Computed values

Crystal & Space group & Case & Functional & Remark & Result \\
\hline
monoclinic HfO2 & P21/c & C on O's site next to Si on Hf's site, in its lowest form at each charge & HSE06 & not checked against measurements & variation in defect formation energy with Fermi level at the top of the valence band, charge state +2, isotropic volume change of -1.5% -48 meV; variation in defect formation energy with Fermi level at the top of the valence band, charge state +2, isotropic volume change of +1.5% 18 meV; change in defect formation energy at -2% biaxial strain in the (001) plane for charge state +2, with the Fermi level at the VBM -18 meV; change in defect formation energy at +2% biaxial strain in the (001) plane for charge state +2, with the Fermi level at the VBM -183 meV; formation energy relative to the unstrained crystal at -1% strain under [100] uniaxial stress, charge +2, Fermi energy at the valence band edge 50 meV; formation energy relative to the unstrained crystal at +1% strain under [100] uniaxial stress, charge +2, Fermi energy at the valence band edge -56 meV \\
3C-SiC & F-43m & C on Si's site, in its lowest form at each charge & HSE06 & not checked against measurements & hydrostatic strain-induced shift in formation energy for charge state q = 0 at ΔV/V = -1.5% -222 meV; hydrostatic strain-induced shift in formation energy for charge state q = 0 at ΔV/V = +1.5% 214 meV; change in defect formation energy at -2% biaxial strain in the (001) plane for charge state 0 -393 meV; change in defect formation energy at +2% biaxial strain in the (001) plane for charge state 0 378 meV; formation energy change ΔE_form of the defect in charge state 0 (uniaxial stress ∥ [110], -1% strain) -104 meV; formation energy change ΔE_form of the defect in charge state 0 (uniaxial stress ∥ [110], +1% strain) 100 meV \\
diamond cubic Si & Fd-3m & B on Si's site next to interstitial Si, in its lowest form at each charge & HSE06 & - & variation in defect formation energy with Fermi level at the top of the valence band, charge state -1, isotropic volume change of -1.5% 8 meV; variation in defect formation energy with Fermi level at the top of the valence band, charge state -1, isotropic volume change of +1.5% -11 meV; change in defect formation energy at -2% biaxial strain in the (001) plane, most favorable orientation, charge state -1, Fermi level at the VBM -165 meV; change in defect formation energy at +2% biaxial strain in the (001) plane, most favorable orientation, charge state -1, Fermi level at the VBM -270 meV; formation enthalpy change of the defect in charge state -1 with uniaxial loading along [110] to -1% strain, preferred orientation, Fermi energy at the valence-band edge -153 meV; formation enthalpy change of the defect in charge state -1 with uniaxial loading along [110] to +1% strain, preferred orientation, Fermi energy at the valence-band edge -153 meV \\
wurtzite AlN & - & Mo substituting for Al (Mo_{Al}), lowest formation energy configuration for each q & HSE06 & not checked against measurements & variation in defect formation energy with Fermi level at the top of the valence band, charge state -1, isotropic volume change of -1.5% 184 meV; variation in defect formation energy with Fermi level at the top of the valence band, charge state -1, isotropic volume change of +1.5% -180 meV; change in defect formation energy at -2% biaxial strain in the (001) plane for charge state -1, with the Fermi level at the VBM 587 meV; change in defect formation energy at +2% biaxial strain in the (001) plane for charge state -1, with the Fermi level at the VBM -693 meV; formation enthalpy change of the defect in charge state -1 with uniaxial loading along [100] to -1% strain, preferred orientation, Fermi energy at the valence-band edge 103 meV; formation enthalpy change of the defect in charge state -1 with uniaxial loading along [100] to +1% strain, preferred orientation, Fermi energy at the valence-band edge -134 meV \\
beta-Si3N4 & - & Pt interstitial (Pt_{i}), lowest formation energy configuration for each q & HSE06 & not checked against measurements & variation in defect formation energy with Fermi level at the top of the valence band, charge state -2, isotropic volume change of -1.5% 96 meV; variation in defect formation energy with Fermi level at the top of the valence band, charge state -2, isotropic volume change of +1.5% -99 meV; change in defect formation energy at -2% biaxial strain in the (001) plane for charge state -2, with the Fermi level at the VBM 20 meV; change in defect formation energy at +2% biaxial strain in the (001) plane for charge state -2, with the Fermi level at the VBM -36 meV; formation enthalpy change of the defect in charge state -2 with uniaxial loading along [100] to -1% strain, preferred orientation, Fermi energy at the valence-band edge -22 meV; formation enthalpy change of the defect in charge state -2 with uniaxial loading along [100] to +1% strain, preferred orientation, Fermi energy at the valence-band edge -23 meV \\
zincblende SiGe & F-43m, No. 216 & Cr substituting for Si (Cr_{Si}), ordered phase of the alloy, minimum-energy defect configuration at each q & HSE06 & not checked against measurements & hydrostatic strain-induced shift in formation energy for charge state q = 0 at ΔV/V = -1.5% 44 meV; hydrostatic strain-induced shift in formation energy for charge state q = 0 at ΔV/V = +1.5% -45 meV; strain-induced change in formation energy of the defect in charge state 0, most favourable orientation, (001) biaxial strain of -2% 48 meV; strain-induced change in formation energy of the defect in charge state 0, most favourable orientation, (001) biaxial strain of +2% -101 meV; ΔE_form (-1% strain, uniaxial stress ∥ [110], q = 0, most stable orientation) 15 meV; ΔE_form (+1% strain, uniaxial stress ∥ [110], q = 0, most stable orientation) -22 meV \\
monoclinic HfZrO4 & Pc, No. 7 & F–vacancy defect pair (F_{O}–V_{Zr}), ordered phase of the alloy, minimum-energy defect configuration at each q & HSE06 & not checked against measurements & variation in defect formation energy with Fermi level at the top of the valence band, charge state -1, isotropic volume change of -1.5% 91 meV; variation in defect formation energy with Fermi level at the top of the valence band, charge state -1, isotropic volume change of +1.5% -101 meV; change in defect formation energy at -2% biaxial strain in the (001) plane for charge state -1, with the Fermi level at the VBM -117 meV; change in defect formation energy at +2% biaxial strain in the (001) plane for charge state -1, with the Fermi level at the VBM -47 meV; formation energy relative to the unstrained crystal at -1% strain under [100] uniaxial stress, charge -1, Fermi energy at the valence band edge -79 meV; formation energy relative to the unstrained crystal at +1% strain under [100] uniaxial stress, charge -1, Fermi energy at the valence band edge 65 meV \\
β-Ga2O3 & C2/m, No. 12 & N–Li defect pair (N_{O}–Li_{i}), lowest formation energy configuration for each q & HSE06 & not checked against measurements & hydrostatic strain-induced shift in formation energy for charge state q = 0 at ΔV/V = -1.5% 154 meV; hydrostatic strain-induced shift in formation energy for charge state q = 0 at ΔV/V = +1.5% -146 meV; change in defect formation energy at -2% biaxial strain in the (001) plane for charge state 0 444 meV; change in defect formation energy at +2% biaxial strain in the (001) plane for charge state 0 -376 meV; formation energy change ΔE_form of the defect in charge state 0 (uniaxial stress ∥ [100], -1% strain) 121 meV; formation energy change ΔE_form of the defect in charge state 0 (uniaxial stress ∥ [100], +1% strain) -122 meV \\
c-In2O3 & - & Re substituting for In (Re_{In}), lowest formation energy configuration for each q & HSE06 & the supercell may bias an open shell's anisotropy; not checked against measurements & variation in defect formation energy with Fermi level at the top of the valence band, charge state +3, isotropic volume change of -1.5% 27 meV; variation in defect formation energy with Fermi level at the top of the valence band, charge state +3, isotropic volume change of +1.5% -32 meV; change in defect formation energy at -2% biaxial strain in the (001) plane, most favorable orientation, charge state +3, Fermi level at the VBM 96 meV; change in defect formation energy at +2% biaxial strain in the (001) plane, most favorable orientation, charge state +3, Fermi level at the VBM -25 meV; formation enthalpy change of the defect in charge state +3 with uniaxial loading along [110] to -1% strain, preferred orientation, Fermi energy at the valence-band edge 16 meV; formation enthalpy change of the defect in charge state +3 with uniaxial loading along [110] to +1% strain, preferred orientation, Fermi energy at the valence-band edge -13 meV \\